1. cubic MgZn3Se4 in P-43m, Zn-site Nb, chemically ordered alloy, elemental reservoirs (Δμi = 0 for all species): rev-vdW-DF2 with HSE06 band edges (remark: not checked against measurements) formation energy with Fermi level in mid gap 1.93 eV, most stable charge with Fermi level in mid gap 1 e
2. triclinic Ge4SeS3 in P-1, Ge-site Au, ordered alloy, 2i site coordinated by 2 S and 1 Se, average bond length 2.48 Å, elemental reservoirs: rev-vdW-DF2 with HSE06 band edges (remark: not checked against measurements) formation energy with Fermi level in mid gap 1.14 eV, most stable charge with Fermi level in mid gap -1 e